{"compound": "Hf(CH₃) bound to the Si-terminated (210) face of HfSi (unit cell with b < c < a)", "method": "rev-vdW-DF2", "smallest bond length between Hf of the adsorbate and Si of the surface [Å]": 2.50, "shortest Hf(adsorbate)–Hf(surface) bond length [Å]": 3.05, "smallest bond length between C of the adsorbate and Hf of the surface [Å]": 2.54, "intramolecular Hf–C bond length of the adsorbed species [Å]": 2.23, "maximum C–H bond distance in the adsorbate [Å]": 1.12}